DFT results

Lu-Rh-In compound LuRhIn [Pnma, no. 62], r2SCAN structure, axes b < a < c | DFT (PBEsol) | ballistic conductance per area (across the (111) plane): 0.503 ×10¹⁵ S/m²
nickel tin phosphide (Ni2SnP) [Pnma, no. 62], r2SCAN structure, axes b < c < a | LAK | ballistic conductance per area (across the (111) plane): 0.565 ×10¹⁵ S/m²
zirconium nickel antimonide (Zr5NiSb3) [P63/mcm, no. 193], r2SCAN structure | DFT (PBEsol) | ballistic conductance per area (across the (0001) plane): 0.676 ×10¹⁵ S/m² | ballistic conductance per area (across the (10-10) plane): 0.255 ×10¹⁵ S/m² | ballistic conductance per area (across the (11-20) plane): 0.256 ×10¹⁵ S/m² | ballistic conductance per area (across the (10-11) plane): 0.565 ×10¹⁵ S/m²
Li-Al compound Li3Al2 [R-3m, no. 166], r2SCAN structure | LAK | ballistic conductance per area (across the (0001) plane): 0.405 ×10¹⁵ S/m² | ballistic conductance per area (across the (10-10) plane): 0.446 ×10¹⁵ S/m² | ballistic conductance per area (across the (11-20) plane): 0.438 ×10¹⁵ S/m² | ballistic conductance per area (across the (10-11) plane): 0.434 ×10¹⁵ S/m²
barium ruthenium germanide (BaRu2Ge2) [Fddd, no. 70], r2SCAN structure, axes a < b < c | LAK | ballistic conductance per area (across the (111) plane): 0.135 ×10¹⁵ S/m²
B32 sodium thallide, r2SCAN structure | HSE06 hybrid DFT (remark: the lattice has imaginary phonons at 295 K in one or more functionals) | ballistic conductance per area (across the (001) plane): 0.298 ×10¹⁵ S/m² | ballistic conductance per area (across the (110) plane): 0.290 ×10¹⁵ S/m² | ballistic conductance per area (across the (111) plane): 0.294 ×10¹⁵ S/m²
tungsten digermanide [Pnma, no. 62], r2SCAN structure, axes b < a < c | DFT (PBEsol) | ballistic conductance per area (across the (001) plane): 0.111 ×10¹⁵ S/m² | ballistic conductance per area (across the (100) plane): 0.103 ×10¹⁵ S/m² | ballistic conductance per area (across the (010) plane): 0.145 ×10¹⁵ S/m² | ballistic conductance per area (across the (110) plane): 0.138 ×10¹⁵ S/m² | ballistic conductance per area (across the (101) plane): 0.113 ×10¹⁵ S/m² | ballistic conductance per area (across the (011) plane): 0.142 ×10¹⁵ S/m²
Li7Sn2 [Cmmm], r2SCAN structure, axes c < a < b | DFT (PBEsol) | ballistic conductance per area (across the (111) plane): 0.214 ×10¹⁵ S/m²
lanthanum rhodium silicide (La2Rh3Si5) [Ibam, no. 72], r2SCAN structure, axes c < a < b | LAK | ballistic conductance per area (across the (001) plane): 0.344 ×10¹⁵ S/m² | ballistic conductance per area (across the (100) plane): 0.236 ×10¹⁵ S/m² | ballistic conductance per area (across the (010) plane): 0.288 ×10¹⁵ S/m² | ballistic conductance per area (across the (110) plane): 0.269 ×10¹⁵ S/m² | ballistic conductance per area (across the (101) plane): 0.320 ×10¹⁵ S/m² | ballistic conductance per area (across the (011) plane): 0.335 ×10¹⁵ S/m²
Ni-Ga-Sn compound Ni5Ga3Sn2 [Cmcm, no. 63], r2SCAN structure, axes a < c < b | r2SCAN + spin-orbit coupling | ballistic conductance per area (across the (001) plane): 0.442 ×10¹⁵ S/m² | ballistic conductance per area (across the (100) plane): 0.697 ×10¹⁵ S/m² | ballistic conductance per area (across the (010) plane): 0.495 ×10¹⁵ S/m² | ballistic conductance per area (across the (110) plane): 0.697 ×10¹⁵ S/m² | ballistic conductance per area (across the (101) plane): 0.687 ×10¹⁵ S/m² | ballistic conductance per area (across the (011) plane): 0.486 ×10¹⁵ S/m²
scandium rhodium phosphide (ScRh6P4) [P-6, no. 174], r2SCAN structure | LAK | ballistic conductance per area (across the (0001) plane): 0.366 ×10¹⁵ S/m² | ballistic conductance per area (across the (10-10) plane): 0.148 ×10¹⁵ S/m² | ballistic conductance per area (across the (11-20) plane): 0.152 ×10¹⁵ S/m² | ballistic conductance per area (across the (10-11) plane): 0.318 ×10¹⁵ S/m²
D022 Al3Hf, r2SCAN structure | r2SCAN meta-GGA | ballistic conductance per area (across the (001) plane): 0.471 ×10¹⁵ S/m² | ballistic conductance per area (across the (100) plane): 0.520 ×10¹⁵ S/m² | ballistic conductance per area (across the (110) plane): 0.465 ×10¹⁵ S/m² | ballistic conductance per area (across the (101) plane): 0.515 ×10¹⁵ S/m² | ballistic conductance per area (across the (111) plane): 0.473 ×10¹⁵ S/m²